Simulation summary

Formula  System  Method  Remark  Result
reaction 1/2 [RuCl2(CO)3]2(g) + H2(g) → Ru(s) + 3 CO(g) + 2 HCl(g)  -  optB88-vdW//rev-vdW-DF2  this method missed its lab check, putting depositions too far uphill  ΔE_rxn (electronic) 3.27 eV; Gibbs free energy of reaction at 200 °C and 1 bar partial pressure of each gas 0.58 eV; Gibbs free energy of reaction at 300 °C and 1 bar partial pressure of each gas 0.06 eV; Gibbs free energy of reaction at 400 °C and 1 bar partial pressure of each gas -0.44 eV
a-SiO2 slab with 4.1 surface OH per nm²  tetrakis(dimethylamido)hafnium adsorbed on a full inhibitor layer of 2,2,6,6-tetramethyl-3,5-heptanedione (enol) (bound by Hthd + OH* → C11H19O2* + H2O; 1.4 per nm²), less one molecule per cell,, 1.45 nm² supercell  r²SCAN+rVV10  one patch of a glass that a learned potential made; the slab has a lower form  d(Hf_ads–O_surf), shortest 2.44 Å; precursor Hf height above the top non-hydrogen atom of the undisturbed layer -1.3 Å; net Bader charge of the adsorbed molecule 0.02 e
junction of amorphous HfO2 and amorphous SiO2 between TiN(001) slabs with its oxygen content raised by 1.7 atoms per square nanometer  O atom (bonded to 1 Si at 1.59 Å and 1 Ti at 1.85 Å with an angle of 157°; 2.0 Å into the amorphous SiO2 from the electrode's outer plane) in a stack  PBEsol ΔSCF on r²SCAN geometries  atoms' shifts narrowly missed their lab check; one small model of the interface; the oxide's binding energies are probably too high  E_B(O 1s) relative to E_F, calibrated to one measured peak 530.58 eV
the gas-phase dissociative electron attachment e⁻ + GaMe3 → GaMe2⁻ + CH3  -  CCSD(T)//ωB97X-D3(BJ)  not checked against measurements  reaction threshold energy from thermochemistry at 0 K 2.22 eV